Simulation summary

Task: estimate the DFT (r2SCAN) result for cadmoselite (CdSe) (remark: signs depend on the cell's orientation).
Answer: second-harmonic coefficient (d33) 31.5 pm/V and second-harmonic coefficient (d31) -14.4 pm/V

Q: What does r2SCAN+SOC give for p-type carriers in trigonal AgSb(PO4)2 in P-3, No. 147?
A: The highest power factor over relaxation time (300 K) is 5.9 ×10¹⁰ W/(m K² s), the highest power factor over relaxation time (600 K) is 13 ×10¹⁰ W/(m K² s) and the highest power factor over relaxation time (900 K) is 17 ×10¹⁰ W/(m K² s).